Computed values

r²SCAN predicts that the point defect Sn_P in GaAl3P4 (P-43m) (alloy with ordered site occupancies) has a Sn–Ga nearest-neighbour bond length for charge 0 of 2.53 Å and a magnitude of the Sn displacement from its lattice site for defect charge 0 of 0.06 Å.